DFT results

When the (102) surface of BaLa2FeS5 (I4/mcm) (ending in La over S) is calculated with r2SCAN, the out-of-plane displacement of outer lanthanum atoms (positive away from the slab centre) is -0.29 Å.

We ran r2SCAN on the (10-1) surface of Sc6C2NS3 (C2/m) (ending in 3 Sc over C2NS3) and found that its out-of-plane displacement of outer scandium atoms (positive away from the slab centre) is -0.15 Å.

We ran r2SCAN on the (10-10) surface of Re2N (rhenium nitride) (P63/mmc) (Re2N-terminated, with Re2N beneath) and found that its out-of-plane displacement of outer rhenium atoms (positive away from the slab centre) is -0.13 Å and its out-of-plane displacement of outer nitrogen atoms (positive away from the slab centre) is -0.10 Å.

When the intermetallic YMg2Co (100) surface (P-1) (Mg-terminated, with Y beneath) is calculated with r2SCAN, the out-of-plane displacement of outer magnesium atoms (positive away from the slab centre) is -0.14 Å.